First-principles data

[RPBE//r²SCAN+rVV10] bare bixbyite In2O3(111), ligand transfer O* + TaF5 → O-TaF4* + F*, which hands F to a top In atom (originally bonded to 5 O), 1.78 nm² cell (remark: not checked against measurements): adsorption energy before reaction (negative if bound) = -1.14 eV
[r²SCAN] P at the Ir(111)/α-Al2O3(0001) coincidence interface with Al-terminated α-Al2O3, solute on the most compressed Ir site, one per 0.77 nm², 3:1 cell match, 30° rotation, Al2O3 strain -1.1% and -1.1% (remark: not checked against measurements; an idealized interface, with no sites tried inside the Al2O3; the cell's two interfaces act on each other across the thin layer): segregation energy from a substitutional site in bulk Ir (negative if bound) = -0.50 eV
[r²SCAN+rVV10] SiO2/Si0.5Ge0.5(001) strained to Si, Si dangling bond (backed by two Si and one Ge, a model of the Pb1 centre) near the interface, 1.0 Å into the Si0.5Ge0.5 from interface 1, total charge 0, reaction: Si• + HF → Si-F + H (remark: one path at one site in one model; the released atom ends up bonded, not free; not checked against measurements): energy of the initial state relative to the neutral dangling bond alone and HF in the gas = -0.39 eV, energy of the final state relative to the neutral dangling bond alone and HF in the gas = -0.21 eV
[HISS] alpha-germanium, (Al_Ge + S_Ge) complex, N↑ − N↓ equivalent to 0 μB at q = +1 and 1 μB at q = 0 (remark: such values missed their lab check): relaxation energy (charge +1, from the geometry of charge 0) = 0.05 eV, Huang Rhys factor (charge +1, from the geometry of charge 0) = 3.5, effective phonon energy (charge +1, along the +1/0 configuration coordinate) = 15 meV, relaxation energy (charge 0, from the geometry of charge +1) = 0.05 eV, Huang Rhys factor (charge 0, from the geometry of charge +1) = 3.2, effective phonon energy (charge 0, along the +1/0 configuration coordinate) = 15 meV
[r²SCAN+rVV10] hydroxylated hexagonal La2O3(0001), with 10.0 OH per nm², reaction O-H* + HfCp(NMe2)3 → O-Hf(C5H5)(NMe2)2* + HNMe2 (first ligand exchange), 1.20 nm² supercell (remark: includes a rearrangement of the surface): zero-point correction to the adsorption energy before reaction = 0.06 eV
[rev-vdW-DF2] Mo((CH3)3CN)2(N(CH3)2)2 adsorbed on Si-terminated tetragonal MoSi2(112) precovered with 4.8 CH3 per nm², 1.65 nm² cell: C-C bond length within the adsorbate = 1.54 Å, longest Mo-N bond length within the adsorbate = 1.98 Å, longest C-N bond length within the adsorbate = 1.45 Å
[DD-PBE0 on r²SCAN+rVV10 geometries] (Al, F) co-substituted perovskite BaZrO3 (1 Al on Zr sites and 1 F on O sites per 8 formula units), lowest-energy configuration found, zero stress, space group P4 (remark: not checked against measurements; its symmetry isn't settled): computed band gap = 5.0 eV
[r²SCAN] GaN (gallium nitride) in No. 186, interstitial Be at the core of the pure screw threading dislocation with b = [0001], b = [0001], line direction [0001], lowest-energy core found, one defect every 10.4 Å along the line: distance from Be to its nearest atom (at the core, charge 0) = 1.48 Å, Löwdin charge of Be (at the core, charge 0) = 1.59 e, distance of its best site from the core's centre (charge 0) = 0.4 Å, excess Voronoi volume of its best site in the clean core (charge 0) = 0.7 %